First-principles data

Compound  Case  Method  Remark  Result
Mo(110) surface reaction Cp + O → cyclo[CCHCHCHCH] + OH (all species adsorbed)  -  rev-vdW-DF2  not checked against measurements  energy of reaction with all species adsorbed separately 0.81 eV
bare W(110)  reaction Mo(MeCp)(CO)2(NO) → O* + C8H7MoNO2* (Mo(MeCp)(CO)2(NO) = dicarbonyl(methylcyclopentadienyl)(nitrosyl)molybdenum) at a full inhibitor layer of aniline (bound by aniline → C6H6N* + ½ H2; 2.0 per nm²), 1.48 nm² cell  optB88-vdW//r2SCAN+rVV10  not checked against measurements  reaction energy with the products still adsorbed, referenced to the separated reactants -6.05 eV
*PF3 → *PF2 + *F on the Al/Ir-terminated IrAl(110) facet  -  rev-vdW-DF2  not checked against measurements  energy of reaction with all species adsorbed separately -0.13 eV
amorphous SiO2 with 4.1 OH per nm²  reaction imidazole → N2C3H3* + H* (by N-H scission, opening one of the surface's Si-O bonds), 1.45 nm² cell  r2SCAN+rVV10  not checked against measurements; one patch of a glass that a learned potential made; the slab has a lower form  reaction energy with the products still adsorbed, referenced to the separated reactants -0.16 eV